Relaxed structures from a DFT study of C on O's site next to F on O's site in HfO2 (Pca21); on the O site with 3 Hf at a mean 2.10 Å and the O site with 4 Hf at a mean 2.18 Å

They can include metastable forms, forms that only their symmetry keeps from distorting, and reference structures, such as a clean host or a free molecule. Many lattices were held, and may come from another functional. Learned potentials proposed many of the starting structures, and made any amorphous part.

A supercell with the defect (1 C, 1 F, 48 Hf and 94 O atoms, net moment 1 μB), relaxed in HSE06:
144
Lattice="-5.2461 -10.0602 5.0588 -5.2461 5.0301 -10.1176 5.2461 -5.0301 -10.1176" pbc="T T T"
Hf -0.18 -1.187 -17.716
O -1.442 -4.879 -16.419
O -1.449 0.156 -16.445
O -0.715 -2.241 -15.899
Hf -2.451 -1.182 -15.17
Hf -2.478 -6.241 -15.144
Hf 0.08 -3.915 -15.13
O -3.842 -5.209 -13.905
O -1.231 -4.856 -13.894
O -3.835 -0.189 -13.917
O -1.209 0.177 -13.923
O -4.521 -7.865 -13.399
O -4.542 -2.854 -13.364
O 0.707 -2.866 -13.392
O -1.911 -2.178 -13.361
O -1.907 -7.2 -13.338
Hf -0.157 -1.168 -12.661
Hf -2.813 -8.905 -12.58
Hf -5.419 -6.209 -12.644
Hf -0.172 -6.23 -12.618
Hf -2.81 -3.854 -12.633
Hf 2.448 -3.852 -12.644
Hf -2.788 1.17 -12.647
C -3.955 -10.387 -11.361
O -1.274 -9.793 -11.377
O -4.045 -5.2 -11.38
O 1.223 -5.212 -11.385
O -1.407 -4.829 -11.38
O 3.845 -4.84 -11.395
O -4.022 -0.191 -11.389
O -1.397 0.188 -11.394
O -5.967 -7.207 -10.858
O -3.335 -7.82 -10.841
O -0.679 -7.162 -10.79
O -3.333 -2.864 -10.832
O 1.916 -2.858 -10.842
O -5.95 -2.168 -10.838
O -0.697 -2.17 -10.843
O -3.317 2.154 -10.818
Hf -2.327 -11.116 -10.095
Hf -5.066 -8.89 -10.145
Hf 0.225 -8.864 -10.115
Hf -2.448 -6.177 -10.101
Hf 2.801 -6.193 -10.113
Hf -5.086 -3.857 -10.108
Hf 0.173 -3.859 -10.116
Hf -2.44 -1.19 -10.143
Hf -5.072 1.173 -10.11
O 1.402 -5.221 -8.855
O -6.465 -4.849 -8.853
O 4.014 -4.828 -8.864
O -3.828 -0.219 -8.874
O -1.222 0.187 -8.868
O -3.831 -10.247 -8.842
O -1.202 -9.843 -8.844
O -3.842 -5.207 -8.849
O -1.215 -4.821 -8.842
O -6.447 0.175 -8.839
O -1.906 -12.228 -8.281
O -4.536 -7.885 -8.297
O 0.699 -7.894 -8.285
O -7.165 -7.2 -8.307
O -1.927 -7.178 -8.289
O 3.296 -7.23 -8.334
O -4.547 -2.86 -8.297
O 0.705 -2.86 -8.309
O -7.159 -2.18 -8.301
O -1.919 -2.161 -8.309
O -4.514 2.132 -8.279
Hf -2.765 1.111 -7.676
Hf -0.168 -11.243 -7.561
Hf -2.804 -8.868 -7.575
Hf 2.447 -8.892 -7.569
Hf -5.416 -6.208 -7.582
Hf -0.175 -6.201 -7.583
Hf -8.041 -3.869 -7.59
Hf 2.45 -3.864 -7.584
Hf -2.798 -3.849 -7.58
Hf -5.425 -1.184 -7.568
Hf -0.167 -1.185 -7.585
O 1.2 -10.257 -6.308
O -4.03 -10.245 -6.323
O -1.413 -9.87 -6.32
O -9.27 -5.229 -6.325
O -4.03 -5.214 -6.32
O 1.198 -5.216 -6.322
O -6.653 -4.838 -6.32
O -1.414 -4.831 -6.315
O -4.044 -0.119 -6.335
O -1.424 0.195 -6.339
O -0.703 -12.229 -5.765
O -3.33 -7.889 -5.77
O 1.908 -7.896 -5.77
O -5.95 -7.198 -5.777
O -0.71 -7.196 -5.771
O -8.576 -2.871 -5.795
O 1.908 -2.859 -5.778
O -3.342 -2.841 -5.78
O -5.947 -2.167 -5.754
O -0.709 -2.163 -5.778
F -3.235 2.081 -5.657
Hf -2.452 -11.235 -5.053
Hf -5.067 -8.882 -5.063
Hf 0.165 -8.886 -5.052
Hf -2.446 -6.201 -5.055
Hf 0.172 -3.855 -5.054
Hf -2.452 -1.17 -5.052
Hf 0.174 -13.923 -5.05
Hf -7.695 -6.204 -5.045
Hf -5.082 -3.864 -5.047
O -3.845 -10.25 -3.796
O -1.219 -9.871 -3.79
O -9.096 -5.224 -3.795
O -3.834 -5.219 -3.796
O -6.461 -4.867 -3.792
O -1.214 -4.841 -3.791
O -3.851 -0.201 -3.8
O -1.221 0.192 -3.806
O -4.535 -7.893 -3.251
O -1.914 -2.168 -3.254
O -1.923 -12.228 -3.246
O -7.152 -7.224 -3.244
O -1.918 -7.196 -3.242
O -4.536 -2.877 -3.233
O 0.707 -2.863 -3.239
Hf -2.795 -8.887 -2.525
Hf -5.397 -6.197 -2.533
Hf -0.168 -6.201 -2.524
Hf -2.781 -3.865 -2.529
Hf -0.171 -1.172 -2.527
O -4.039 -10.247 -1.267
O -1.415 -9.869 -1.26
O -3.979 -5.24 -1.264
O -1.387 -4.83 -1.256
O -3.328 -7.895 -0.71
O -5.965 -7.206 -0.74
O -3.315 -2.853 -0.735
O -0.692 -2.163 -0.709
Hf -2.45 -11.241 0
Hf -5.068 -8.886 0.002
Hf -2.439 -6.204 0.007
O -3.846 -10.253 1.259
O -3.83 -5.217 1.27
O -4.538 -7.891 1.805
